Computed values

- Cl-loss channel forming IrOCl⁻ in DEA to gaseous IrOCl₂: B2GP-PLYP-D3(BJ)//ωB97X-D3(BJ) (remark: not checked against measurements; a ground state's spin is unsure; spin-contaminated) reaction threshold energy from thermochemistry at 0 K 0.47 eV
- ion-pair production in the gas phase (e + SiH₃Br → SiH₂Br⁺ + H⁻ + e): CCSD(T)//ωB97X-D3(BJ) (remark: not checked against measurements) reaction threshold energy from thermochemistry at 0 K 10.91 eV
- the gas-phase dissociative ionization e⁻ + CrO2Br2 → CrO2Br + Br⁺ + 2 e⁻: CCSD(T)//ωB97X-D3(BJ) (remark: not checked against measurements; some of this molecule's thresholds have a large triples correction; spin-contaminated) reaction threshold energy from thermochemistry at 0 K 14.55 eV
- gas-phase dissociative ionization e⁻ + OsCp → Os + Cp⁺ + 2 e⁻: CCSD(T)//ωB97X-D3(BJ) (remark: not checked against measurements; some of this molecule's thresholds have a large triples correction; a structure keeps a stray imaginary mode) reaction threshold energy from thermochemistry at 0 K 11.80 eV
- the gas-phase dissociative electron attachment e⁻ + La(vinyl)Cl2 → La(vinyl)Cl⁻ (rearranged) + Cl: CCSD(T)//ωB97X-D3(BJ) (remark: not checked against measurements; spin-contaminated) reaction threshold energy from thermochemistry at 0 K 4.36 eV
- gas-phase dissociative ionization e⁻ + InH(NEt2) → In(NEt2) + H⁺ + 2 e⁻: CCSD(T)//ωB97X-D3(BJ) (remark: not checked against measurements) reaction threshold energy from thermochemistry at 0 K 14.59 eV
- gas-phase dissociative electron attachment e⁻ + ZrCpH3 → ZrH3 + Cp⁻: B2GP-PLYP-D3(BJ)//ωB97X-D3(BJ) (remark: not checked against measurements) reaction threshold energy from thermochemistry at 0 K 3.02 eV
- gas-phase electron-impact dissociative ionization RhBr(CO)₃ + e⁻ → Br⁺ + Rh(CO)₃ + 2e⁻: CCSD(T)//ωB97X-D3(BJ) (remark: not checked against measurements) reaction threshold energy from thermochemistry at 0 K 14.94 eV